Computed values

Crystal, Symmetry, Case, Method, Result
NaNCO, #160, -, mBJ, hole eff. mass (directional harmonic avg.) 3.617 m_e
tetragonal rutile tin dioxide, -, -2.25% biaxial strain in the (100) plane, DFT (LDA), hole eff. mass (directional harmonic avg.) 1.627 m_e; strain energy per atom 7.904 meV per atom; average in-plane stress (σ_xx + σ_yy)/2 (tensile > 0) -4.682 GPa